Calculated properties

## hexagonal CoS (cobalt(II) sulfide) (space group No. 194), in the TaS lattice
DFT-HSE06 results
electronic density of states near the Fermi level (within about 0.2 eV): 0.334 states/eV per atom
spin polarization P close to the Fermi level: 100 %
maximum atom-resolved spin moment: 1.441 Bohr magnetons

## trigonal Au<sub>2</sub>MgSnZn (space group No. 156), in the MgAu<sub>2</sub>ZnAl lattice
optB88-vdW results
electronic density of states near the Fermi level (within about 0.2 eV): 0.180 states/eV per atom

## rhombohedral AuBa<sub>2</sub>Si (space group No. 160)
DFT-HSE06 results
electronic density of states near the Fermi level (within about 0.2 eV): 0.478 states/eV per atom
Fermi velocity averaged over the Fermi surface: 3.733 10⁵ m/s
Voigt–Reuss–Hill shear modulus: 7.57 GPa
modulus of elasticity (Hill average): 19.66 GPa
elastic stiffness constant C<sub>11</sub>: 51.69 GPa
elastic stiffness constant C<sub>12</sub>: 8.23 GPa

## hexagonal CuNiP<sub>2</sub>Sr<sub>2</sub> (space group No. 187)
DFT-PBEsol results
electronic density of states near the Fermi level (within about 0.2 eV): 0.386 states/eV per atom
Voigt–Reuss–Hill shear modulus: 48.01 GPa
modulus of elasticity (Hill average): 120.2 GPa
elastic stiffness constant C<sub>11</sub>: 168.1 GPa
elastic stiffness constant C<sub>12</sub>: 62.89 GPa
elastic stiffness constant C<sub>13</sub>: 40.32 GPa

## orthorhombic Al<sub>4</sub>CuIrTa<sub>4</sub> (space group No. 38)
DFT-PBEsol results
electronic density of states near the Fermi level (within about 0.2 eV): 0.502 states/eV per atom
Voigt–Reuss–Hill shear modulus: 78.76 GPa
modulus of elasticity (Hill average): 206.3 GPa
ν<sub>H</sub>: 0.309
polycrystalline P-wave velocity: 4.938 km/s
aggregate shear-wave velocity V<sub>S</sub>: 2.594 km/s

## cubic CNi<sub>3</sub>Pd (space group No. 221)
N12 results
electronic density of states near the Fermi level (within about 0.2 eV): 1.169 states/eV per atom

## orthorhombic BCuTi (space group No. 63), -0.75% equibiaxial strain in (001)
DFT (LDA) results
electronic density of states near the Fermi level (within about 0.2 eV): 0.357 states/eV per atom
strain energy per atom: 1.520 meV/atom
avg. in-plane stress (+ = tension): -3.183 GPa

## monoclinic Cu<sub>2</sub>GaSr (space group No. 12)
mBEEF results
electronic density of states near the Fermi level (within about 0.2 eV): 0.446 states/eV per atom
Fermi velocity averaged over the Fermi surface: 6.727 10⁵ m/s